We ran r²SCAN on the (010) surface plane of monoclinic Sr<sub>2</sub>Ga<sub>2</sub>Al (C2/m, #12) (slab thickness = 4.6 Å) and found that its surface energy per unit area is 0.71 J/m².
We ran HSEsol on RuTiZr2N4(100) (P2_1/m, #11) (10.2 Å thick film) (remark: doubtful: it includes the strain energy of another functional's geometry) and found that its surface energy per unit area is 2.69 J/m².
When the (11-20) surface plane of rhombohedral Pb<sub>3</sub>Sn<sub>2</sub>Se<sub>4</sub>Te (R3m, #160) (slab thickness = 6.5 Å) is calculated with PET-MAD-S 1.6 (machine-learned potential), the surface energy per unit area is 0.45 J/m².
When the (10-10) surface of LaRh2NiGa4 (R-3m) (6.0 Å film) is calculated with BEEF-vdW (remark: doubtful: it includes the strain energy of another functional's geometry), the surface energy per unit area is 1.37 J/m².
We ran MACE-MPA-0+D3(BJ) (machine-learned potential) on the (101) surface plane of tetragonal ScCuOS (P4/nmm, #129) (slab thickness = 16.5 Å) and found that its surface energy per unit area is 1.14 J/m².
When the (001) surface plane of tetragonal TiAl (I4<sub>1</sub>/amd, #141) (slab thickness = 13.1 Å) is calculated with GGA-PBEsol, the surface energy per unit area is 1.83 J/m².
When the (110) surface plane of cubic TiTaNbIr (F-43m, #216) (slab thickness = 8.9 Å) is calculated with r2SCAN+SOC (remark: doubtful: it includes the strain energy of another functional's geometry), the surface energy per unit area is 2.54 J/m².
When the (001) surface plane of orthorhombic TiNiAs (Pnma, #62) (slab thickness = 10.6 Å) is calculated with r²SCAN, the surface energy per unit area is 1.98 J/m².
We ran r²SCAN on the (110) surface of La8PtAu2 (C2/m) (10.0 Å film) and found that its surface energy per unit area is 0.85 J/m².
When the (0001) surface of Nb3W (R-3m) (4.6 Å film) is calculated with HISS (remark: doubtful: it includes the strain energy of another functional's geometry), the surface energy per unit area is 3.01 J/m².
We ran HISS on the (010) surface plane of monoclinic CuP<sub>4</sub> (P2<sub>1</sub>/c, #14) (slab thickness = 9.7 Å) (remark: doubtful: it includes the strain energy of another functional's geometry) and found that its surface energy per unit area is 0.63 J/m².
When the (010) surface plane of monoclinic BaN<sub>6</sub> (P2<sub>1</sub>/m, #11) (slab thickness = 10.8 Å) is calculated with r²SCAN, the surface energy per unit area is 0.34 J/m².
We ran r2SCAN+D3(BJ) on the (11-20) surface plane of rhombohedral CdCN<sub>2</sub> (R-3m, #166) (slab thickness = 8.8 Å) and found that its surface energy per unit area is 0.72 J/m².
We ran r2SCAN+SOC on the (110) surface plane of tetragonal ZrTiPdIn (P4mm, #99) (slab thickness = 10.6 Å) and found that its surface energy per unit area is 1.41 J/m².
When the (100) surface plane of tetragonal ScSbTe (I4/mmm, #139) (slab thickness = 4.1 Å) is calculated with SCAN+rVV10 (remark: doubtful: it includes the strain energy of another functional's geometry), the surface energy per unit area is 0.47 J/m².
We ran MS2 on the (110) surface plane of cubic RbKNaSb (F-43m, #216) (slab thickness = 8.6 Å) (remark: doubtful: it includes the strain energy of another functional's geometry) and found that its surface energy per unit area is 0.28 J/m².
When the (11-20) surface plane of rhombohedral BaCaIrGa (R3m, #160) (slab thickness = 6.5 Å) is calculated with r2SCAN+D3(BJ)-ATM+SOC (remark: doubtful: it includes the strain energy of another functional's geometry), the surface energy per unit area is 0.80 J/m².
When the (110) surface plane of tetragonal YTi<sub>2</sub>Ru<sub>3</sub> (P4/mmm, #123) (slab thickness = 8.8 Å) is calculated with MS-PBEl (remark: doubtful: it includes the strain energy of another functional's geometry), the surface energy per unit area is 2.13 J/m².
We ran PET-OMAD-S+D3(BJ) (machine-learned potential) on the (100) surface plane of tetragonal LuAgTe<sub>2</sub> (P-42<sub>1</sub>m, #113) (slab thickness = 10.3 Å) and found that its surface energy per unit area is 0.92 J/m².
When the (10-10) surface plane of rhombohedral Sc<sub>4</sub>RuZnGa<sub>2</sub> (R-3m, #166) (slab thickness = 6.7 Å) is calculated with HSE (remark: doubtful: it includes the strain energy of another functional's geometry), the surface energy per unit area is 1.65 J/m².
When the (010) surface plane of orthorhombic PtAuGa<sub>2</sub> (Pmc2<sub>1</sub>, #26) (slab thickness = 12.7 Å) is calculated with r2SCAN+SOC (remark: doubtful: it includes the strain energy of another functional's geometry), the surface energy per unit area is 1.34 J/m².
We ran GGA-PBEsol on the (110) surface plane of orthorhombic LaYPt<sub>2</sub> (Amm2, #38) (slab thickness = 10.2 Å) and found that its surface energy per unit area is 1.06 J/m².
When the (001) surface of ScMnGe (P4/nmm) (6.7 Å film) is calculated with PET-OMat-S (machine-learned potential), the surface energy per unit area is 0.71 J/m².
We ran r2SCAN+rVV10 on the (010) surface plane of orthorhombic Sc<sub>2</sub>Ni<sub>2</sub>Zn (Immm, #71) (slab thickness = 7.7 Å) and found that its surface energy per unit area is 2.07 J/m².